| Compound | Symmetry | Method | Remark | Result |
|---|---|---|---|---|
| BaCaMnS3 | Cmcm | r²SCAN+rVV10 | elastically unstable | elastic constant (C11) 97.1 GPa; elastic constant (C12) 36.1 GPa; elastic constant (C13) 21.4 GPa; elastic constant (C22) 76.5 GPa; elastic constant (C23) 18.6 GPa; elastic constant (C33) 73.1 GPa |
| WMn4Al3 intermetallic | P4/mmm | r2SCAN | - | elastic constant (C11) 290 GPa; elastic constant (C12) 101 GPa; elastic constant (C13) 95.1 GPa; elastic constant (C33) 186 GPa; elastic constant (C44) 123 GPa; elastic constant (C66) 137 GPa |
| C3H10N9NaO5 | Pc | r²SCAN+rVV10 | - | elastic constant (C46) 1.3 GPa |
| Cu2SSeTeZr | C2/m | r2SCAN | - | elastic constant (C46) 1.6 GPa |
| CuNd2O14S2Te2 | P-1 | r2SCAN | - | elastic constant (C44) 30.9 GPa; elastic constant (C55) 43.1 GPa; elastic constant (C66) 26.5 GPa; elastic constant (C14) 9.7 GPa; elastic constant (C15) -1.2 GPa; elastic constant (C16) 11.3 GPa |
| NaO6Si2Tb | P-1 | r2SCAN | - | elastic constant (C44) 40.5 GPa; elastic constant (C55) 63.0 GPa; elastic constant (C66) 37.9 GPa; elastic constant (C14) -9.3 GPa; elastic constant (C15) -5.6 GPa; elastic constant (C16) 10.1 GPa |
| AsPrS | Pnma | r2SCAN | - | elastic constant (C44) 80.8 GPa; elastic constant (C55) 39.8 GPa; elastic constant (C66) 40.3 GPa |
| C14H16N2O6Zn | P-1 | r²SCAN+rVV10 | - | elastic constant (C45) -6.1 GPa; elastic constant (C46) -4.3 GPa; elastic constant (C56) 6.7 GPa |
| Bi3IrO7 | Cmcm | r2SCAN | - | elastic constant (C11) 225 GPa; elastic constant (C12) 111 GPa; elastic constant (C13) 104 GPa; elastic constant (C22) 221 GPa; elastic constant (C23) 107 GPa; elastic constant (C33) 265 GPa |
| Ca2La3Pt2 intermetallic | C2/m | r2SCAN | - | elastic constant (C44) 23.6 GPa; elastic constant (C55) 14.9 GPa; elastic constant (C66) 20.1 GPa; elastic constant (C15) 5.8 GPa; elastic constant (C25) -0.5 GPa; elastic constant (C35) 5.3 GPa |
| Zr13Zn2 intermetallic | P-1 | r2SCAN | - | elastic constant (C24) -1.0 GPa; elastic constant (C25) -0.3 GPa; elastic constant (C26) 4.3 GPa; elastic constant (C34) -3.9 GPa; elastic constant (C35) 0.1 GPa; elastic constant (C36) -5.7 GPa |
| BaCl2·2H2O | P21/c | r2SCAN | - | elastic constant (C44) 11.2 GPa; elastic constant (C55) 18.8 GPa; elastic constant (C66) 13.2 GPa; elastic constant (C15) 5.6 GPa; elastic constant (C25) -0.3 GPa; elastic constant (C35) -4.2 GPa |
| BaIn2Bi intermetallic | Cmcm | r²SCAN+rVV10 | elastically unstable | elastic constant (C44) -6.3 GPa; elastic constant (C55) 12.2 GPa; elastic constant (C66) 16.6 GPa |
| Cd2V2O7 (cadmium vanadium oxide) | P-1 | r2SCAN | - | elastic constant (C11) 187 GPa; elastic constant (C12) 89.1 GPa; elastic constant (C13) 98.5 GPa; elastic constant (C22) 186 GPa; elastic constant (C23) 72.0 GPa; elastic constant (C33) 140 GPa |
| Ca3O12Si3V2 | P-1 | r²SCAN+U | - | elastic constant (C45) -7.9 GPa; elastic constant (C46) 1.9 GPa; elastic constant (C56) -2.2 GPa |
| Ca2Ga2GeO7 | P21 | r2SCAN | - | elastic constant (C46) -7.8 GPa |